Simulation summary

1. NdIr$_{2}$Ge$_{2}$ (space group P4/nmm), (112) surface plane: learned potential, on a structure that it relaxed and DFT didn't CO adsorption energy from a machine learning potential (structure relaxed with that potential, not DFT) -1.79 eV
2. Ir$_{4}$BeAl$_{3}$ (space group P4/mmm): r2SCAN bulk modulus K 257 GPa
3. Zr$_{3}$SiO$_{8}$ (space group I$\bar{4}$2m): r2SCAN+rVV10 Wulff shape elongation 1, particle flatness (Wulff model) 1.08, relative area of the most exposed facet family in the Wulff construction 30 %, mean specific surface energy of the Wulff polyhedron 1.77 J m-2, E$_{f}$ of a 5 nm nanoparticle -3.455 eV atom⁻¹, sphericity of the Wulff shape 0.96
4. ludwigite-type Ni$_{5}$SnO$_{4}$(BO$_{3}$)$_{2}$ (space group Pnma): r2SCAN+U heat of formation -1.8 eV atom⁻¹